time-dependent r2SCAN predicts that Bi₆RuO₁₂ [P1̄] has a position of the main maximum of −Im(1/ε) in TD-DFT of 20.2 eV.
rev-vdW-DF2 gives Li₂TiS₃ [C2/m] a theoretical density of 2.69 g/cm3 and a ΔE vs. competing phases of 9 meV per atom.